Simulation summary

At the r²SCAN+rVV10 level, the reaction Si-H* + Ru(tmm)(CO)3 → Si-Ru(CO)3(tmm·H)* (Ru(tmm)(CO)3 = tricarbonyl(trimethylenemethane)ruthenium) on hydrogen-passivated Si0.5Ge0.5(100)-(2×1) surface with a single H on every dimer atom (1.22 nm² periodic slab model) (remark: not checked against measurements; one random arrangement of the alloy) shows a reaction energy to the adsorbed products, relative to the separated reactants of -0.84 eV. According to rev-vdW-DF2, the reaction Co(iPr-amd)* → Co(CH3CH(CH3)NC(CH3)NC(CH3)CH3)* + H* on Co/Si-terminated CoSi(100) (iPr-amd: N,N'-diisopropylacetamidinate) (remark: this method puts whole depositions too far uphill) has a reaction energy at infinite separation of the adsorbed species of 0.18 eV. According to r²SCAN+rVV10//rev-vdW-DF2, W((CH3)3CN)(N(CH3)2)* → W(N(CH3)2)* + (CH3)3CN* on the W(110) surface (remark: this method puts whole depositions too far uphill) has a reaction energy at infinite separation of the adsorbed species of 0.09 eV. At the optB88-vdW//rev-vdW-DF2 level, the decomposition HCN* → CH* + N* over Si-terminated PtSi(011), indexed with b < a < c (remark: not checked against measurements; the surface itself rearranges) shows a reaction energy at infinite separation of the adsorbed species of 1.44 eV. According to r²SCAN+rVV10, the reaction [C5H7O2]* + Hf(NMe2)4 → NMe2* + [C5H7O2]Hf(NMe2)3* (Hf(NMe2)4 = tetrakis(dimethylamido)hafnium) at a full inhibitor layer of acetylacetone (enol) (bound by Hacac + OH* → C5H7O2* + H2O; 2.8 per nm²) on wurtzite CoO(0001) with 5.7 bridging OH per nm² (a model of native cobalt oxide) (1.40 nm² periodic slab model) (remark: not checked against measurements; a surface atom is drawn up, over an unknown barrier; other bonds change too) has a reaction energy to the adsorbed products, relative to the separated reactants of 0.43 eV. At the RPBE//rev-vdW-DF2 level, the elementary step SiF3I* → SiF2I* + F* on the Si-terminated (011) surface of MnP-type RhSi (axes b < a < c) (remark: not checked against measurements) shows a reaction energy at infinite separation of the adsorbed species of -1.04 eV. At the optB88-vdW//rev-vdW-DF2 level, Ni(C2H5)Cl(a) → Ni(C2H4)Cl(a) + H(a) on NiAl(110)-Al/Ni (remark: this method puts whole depositions too far uphill) shows a reaction energy at infinite separation of the adsorbed species of -0.12 eV. According to RPBE//rev-vdW-DF2, MoOBr(ads) → MoO(ads) + Br(ads) on Si-terminated tetragonal MoSi2(112) (remark: this method puts whole depositions too far uphill) has a reaction energy at infinite separation of the adsorbed species of 0.08 eV. According to HSE06-D3(BJ)//r²SCAN+rVV10, the reaction HCOOH → O2CH* + H* (by O-H scission, opening one of the surface's Si-N bonds) on non-crystalline Si3N4 with 4.3 surface NH2 and 4.3 surface NH per square nanometer (1.16 nm² periodic slab model) (remark: not checked against measurements; its edge-sharing tetrahedra may be unusually reactive; one patch of a glass that a learned potential made; the slab has a lower form) has a reaction energy to the adsorbed products, relative to the separated reactants of -0.85 eV. At the r²SCAN+rVV10//rev-vdW-DF2 level, the elementary step C2H6* + * → C2H5* + H* on Cu(111) (remark: not checked against measurements) shows a reaction energy at infinite separation of the adsorbed species of 0.69 eV. According to optB88-vdW//rev-vdW-DF2, the breakup of surface-bound SiI3CH3 into surface-bound SiI2CH3 and I fragments on (021)-oriented, Si-terminated C49 TiSi2 (crystal axes chosen so that a < c < b) (remark: not checked against measurements) has a reaction energy at infinite separation of the adsorbed species of -1.41 eV. According to rev-vdW-DF2//r²SCAN+rVV10, the reaction O-H* + Ru(EtCp)(NC4H4) → O-Ru(EtCp)* + pyrrole (Ru(EtCp)(NC4H4) = (ethylcyclopentadienyl)(pyrrolyl)ruthenium) at a full inhibitor layer of (dimethylamino)trimethylsilane (bound by SiMe3(NMe2) + H* → SiC3H9* + C2H7N; 0.7 per nm²) on methylated amorphous SiO2 with 2.8 Si-CH3/nm² and 1.4 OH/nm² (model of SiOCH) (1.45 nm² periodic slab model) (remark: not checked against measurements; one patch of a glass that a learned potential made; the slab may have a lower form) has a reaction energy to the adsorbed products, relative to the separated reactants of 0.50 eV and an energy of the separated products relative to the separated reactants of 1.49 eV. At the rev-vdW-DF2 level, the reaction CHCHCHCHCHCO* → CCHCHCHCHCO* + H* on Rh(111) (remark: not checked against measurements) shows a reaction energy at infinite separation of the adsorbed species of -0.23 eV. According to rev-vdW-DF2, the decomposition of surface-bound CHNH2 to surface-bound NH2 and CH on silicon-terminated NbSi2(10-12) (remark: not checked against measurements; the surface itself rearranges) has a reaction energy at infinite separation of the adsorbed species of -1.33 eV. According to RPBE//rev-vdW-DF2, the reaction Al(hfac)I* → Al(hfac)* + I* on Al-terminated θ-CuAl2(001) (hfac: hexafluoroacetylacetonate) (remark: this method puts whole depositions too far uphill) has a reaction energy at infinite separation of the adsorbed species of 0.64 eV. According to optB88-vdW//rev-vdW-DF2, the surface step NH3* + Cl* ⟶ NH2* + HCl* on RuSi(110) with the CsCl structure and mixed Ru/Si termination (remark: not checked against measurements) has a reaction energy at infinite separation of the adsorbed species of 1.14 eV.